Simulation summary

ruthenium (Ru) in No. 194, ordered alloy with Zr substituting for 1 of 16 Ru atoms, Ru₁₅Zr (P6̄m2), uncharged cell, stretched in the [0001] direction with all other strains free to relax by DFT-r2SCAN (remark: run without spin, though a magnetic state lies lower at the highest stress) => volumetric strain at a tensile strain of 1% 0.5 %, volumetric strain at a tensile strain of 2.5% 1.3 %, volumetric strain at a tensile strain of 5% 2.8 %, volumetric strain at a tensile strain of 7.5% 4.3 %, volumetric strain at a tensile strain of 8.8% 5.0 %, volumetric strain at a tensile strain of 10% 5.8 %
Ni in Fm-3m, in shear on (111) along [-1-12], other stresses relaxed by DFT-PBEsol (remark: past the first instability in PBEsol) => volumetric strain at a shear strain of 17.5% 1.4 %, volumetric strain at a shear strain of 21% 2.0 %, volumetric strain at a shear strain of 24.5% 2.6 %, volumetric strain at a shear strain of 28% 3.2 %, volumetric strain at a shear strain of 31.5% 3.9 %
tin disulfide (SnS₂) in No. 164, 1T, (0001)[11̄00] shear, other stresses relaxed by r²SCAN+rVV10 (remark: the indices depend on the axes' setting, which may be turned 180° about c from the usual one) => volumetric strain at a shear strain of 8.6% 1.1 %, volumetric strain at a shear strain of 9.2% 1.2 %, volumetric strain at a shear strain of 10.5% 1.4 %, volumetric strain at a shear strain of 14% 1.9 %
Ga2O3 in R-3c, corundum-type structure, in tension along [10-10], other stresses relaxed by DFT-r2SCAN => volumetric strain at a tensile strain of 1% 0.4 %, volumetric strain at a tensile strain of 2.5% 1.0 %, volumetric strain at a tensile strain of 5% 2.0 %, volumetric strain at a tensile strain of 7.5% 3.0 %, volumetric strain at a tensile strain of 8.8% 3.6 %, volumetric strain at a tensile strain of 10% 4.2 %
indium phosphide (InP) in No. 216, ordered alloy with B substituting for 1 of 8 In atoms, electrically neutral F4̄3m cell of In₇BP₈, shear loading along [112̄] on (111), fully relaxed apart from the imposed shear by DFT-r2SCAN => volumetric strain at a shear strain of 21% -1.4 %, volumetric strain at a shear strain of 24.5% -1.9 %, volumetric strain at a shear strain of 28% -2.6 %, volumetric strain at a shear strain of 29.8% -2.9 %
aluminum arsenide (AlAs) in No. 216, (100) biaxial tension, equal in-plane strains, zero out-of-plane normal stress by DFT-r2SCAN => relative volume change at 0.8% biaxial strain 0.8 %, relative volume change at 2% biaxial strain 2.0 %, relative volume change at 4% biaxial strain 3.9 %, relative volume change at 6% biaxial strain 5.5 %, relative volume change at 8% biaxial strain 6.9 %, relative volume change at 10% biaxial strain 8.1 %
gallium arsenide (GaAs) in No. 216, under (111)[11̄0] shear, all other stress components relaxed by DFT-r2SCAN => volumetric strain at a shear strain of 21% -0.7 %, volumetric strain at a shear strain of 24.5% -1.1 %, volumetric strain at a shear strain of 28% -1.6 %, volumetric strain at a shear strain of 31.5% -2.3 %, volumetric strain at a shear strain of 35% -3.1 %, volumetric strain at a shear strain of 38.5% -4.0 %
zirconium nitride (ZrN) in No. 225, under (001)[100] shear, all other stress components relaxed by DFT-r2SCAN => volumetric strain at a shear strain of 1.4% 0.0 %, volumetric strain at a shear strain of 3.5% 0.0 %, volumetric strain at a shear strain of 7% 0.0 %, volumetric strain at a shear strain of 10.5% 0.0 %, volumetric strain at a shear strain of 14% 0.0 %, volumetric strain at a shear strain of 17.5% 0.2 %
HfN in Fm-3m, in tension along [111], other stresses relaxed by DFT-r2SCAN (remark: past the first instability in r2SCAN) => volumetric strain at a tensile strain of 35% 24.1 %, volumetric strain at a tensile strain of 37.5% 26.6 %, volumetric strain at a tensile strain of 40% 29.2 %, volumetric strain at a tensile strain of 42.5% 31.3 %, volumetric strain at a tensile strain of 45% 33.7 %, volumetric strain at a tensile strain of 47.5% 35.5 %
tungsten (W) in No. 229, ordered alloy with Hf substituting for 1 of 16 W atoms, charge-neutral W₁₅Hf cell with Pm-3m symmetry, uniaxial tensile loading along [100], all other stress components relaxed to zero by DFT-r2SCAN => volumetric strain at a tensile strain of 15% 5.5 %, volumetric strain at a tensile strain of 17.5% 5.9 %, volumetric strain at a tensile strain of 20% 6.1 %
silicon carbide (SiC) in No. 186, wurtzite-type, sheared along [21̄1̄0] on (0001) with the remaining stresses relaxed to zero by DFT-r2SCAN => volumetric strain at a shear strain of 21% -0.6 %, volumetric strain at a shear strain of 24.5% -0.8 %, volumetric strain at a shear strain of 28% -1.2 %, volumetric strain at a shear strain of 31.5% -1.7 %, volumetric strain at a shear strain of 35% -2.2 %, volumetric strain at a shear strain of 38.5% -3.0 %
zirconia (ZrO₂) in No. 137, tetragonal structure, uniaxial tension along [110], other stresses relaxed by DFT-r2SCAN (remark: past the first instability in r2SCAN) => volumetric strain at a tensile strain of 5% 3.4 %, volumetric strain at a tensile strain of 7.5% 5.3 %, volumetric strain at a tensile strain of 10% 7.3 %, volumetric strain at a tensile strain of 12.5% 9.4 %, volumetric strain at a tensile strain of 15% 11.6 %, volumetric strain at a tensile strain of 17.5% 14.0 %